First-principles data

When C₄H₄GaI₃N₂ (P-1) (at 6 gigapascals) is calculated with r²SCAN+D3(BJ) (remark: without LO-TO splitting), the highest zone-center phonon frequency is 3229 cm⁻¹.
When Y2Pt3PdZn2 (P3m1) is calculated with PET-OMAD-S (machine-learned potential) (remark: without LO-TO splitting), the highest zone-center phonon frequency is 195 cm⁻¹.
When AlAg₈ (I4/mmm) is calculated with EAM (force field) (remark: without LO-TO splitting), the highest zone-center phonon frequency is 215 cm⁻¹.
We ran r²SCAN+rVV10 on AlGaIr₄Ni₂ (P4/mmm) (remark: doubtful; without LO-TO splitting) and found that its highest zone-center phonon frequency is 351 cm⁻¹.